When Cd3GeN (space group Pm-3m) (on the lattice of Mg3GeN) is calculated with AM05, the mean density of states in a window of roughly ±0.2 eV centred on EF is 0.397 states/eV per atom. When Cr2AlB (space group P63/mmc) is calculated with PBEsol+SOC, the mean density of states in a window of roughly ±0.2 eV centred on EF is 0.884 states/eV per atom. We ran DFT-r2SCAN on PbSi3CGe3 (space group Amm2, no. 38) (+0.75% (010) biaxial strain) and found that its mean density of states in a window of roughly ±0.2 eV centred on EF is 0.238 states/eV per atom, its strain energy is 0.590 meV/atom and its average in-plane normal stress (+ tensile, − compressive) is 0.701 GPa. We ran DFT-HSE06 on Hf4AuGaN2 (space group P-6m2, no. 187) and found that its mean density of states in a window of roughly ±0.2 eV centred on EF is 0.280 states/eV per atom. When ZrTa5Pt2 (space group P-4m2) (on the lattice of TiTa5Pt2) is calculated with WC, the mean density of states in a window of roughly ±0.2 eV centred on EF is 0.710 states/eV per atom. When LaRu2As2 (space group I4/mmm, no. 139) is calculated with DFT-PBEsol, the mean density of states in a window of roughly ±0.2 eV centred on EF is 0.512 states/eV per atom, the isotropically averaged Drude plasma energy is 3.865 eV, the basal-plane Drude plasma energy ħω_p is 2.870 eV, the c-axis Drude plasma frequency is 5.324 eV, the ρ0λ averaged over transport directions is 16.20 10⁻¹⁶ Ω m² and the resistivity–mean free path product in the basal plane is 25.64 10⁻¹⁶ Ω m². When BaPdZn2Si (space group I4mm, no. 107) ([110], [001] shear strain component = +4.5%) is calculated with r2SCAN+D3(BJ)-ATM, the mean density of states in a window of roughly ±0.2 eV centred on EF is 0.425 states/eV per atom, the strain energy is 4.917 meV/atom and the τ is 1.712 GPa. We ran DFT-r2SCAN on Au2Al (space group Fm-3m, no. 225) and found that its mean density of states in a window of roughly ±0.2 eV centred on EF is 0.320 states/eV per atom, its average Fermi velocity is 13.63 10⁵ m/s, its isotropically averaged Drude plasma energy is 9.348 eV and its ρ0λ averaged over transport directions is 7.832 10⁻¹⁶ Ω m². We ran DFT-r2SCAN on Sc4SiSe3 (space group I4/mmm) (-2% uniaxial strain along [100]) and found that its mean density of states in a window of roughly ±0.2 eV centred on EF is 0.395 states/eV per atom, its strain energy is 5.327 meV/atom and its uniaxial tensile stress (negative in compression) is -4.413 GPa. When Hf2S (space group P6_3/mmc, no. 194) is calculated with DFT-r2SCAN, the mean density of states in a window of roughly ±0.2 eV centred on EF is 0.413 states/eV per atom, the isotropically averaged Drude plasma energy is 2.975 eV, the basal-plane Drude plasma energy ħω_p is 2.966 eV, the c-axis Drude plasma frequency is 2.993 eV, the ρ0λ averaged over transport directions is 24.68 10⁻¹⁶ Ω m² and the resistivity–mean free path product in the basal plane is 23.81 10⁻¹⁶ Ω m². We ran WC on V2Sn (space group I4/mmm, no. 139) (-2% (100) biaxial strain) and found that its mean density of states in a window of roughly ±0.2 eV centred on EF is 0.677 states/eV per atom and its average Fermi velocity is 3.181 10⁵ m/s. We ran DFT-PBEsol on SrGdZn2Ga2 (space group P-3m1, no. 164) and found that its mean density of states in a window of roughly ±0.2 eV centred on EF is 0.398 states/eV per atom, its spin polarization near the Fermi level is -3.34 %, its GH is 39.88 GPa, its aggregate Young's modulus Y (VRH) is 96.51 GPa, its stiffness matrix element C11 is 141.5 GPa and its stiffness matrix element C12 is 22.66 GPa.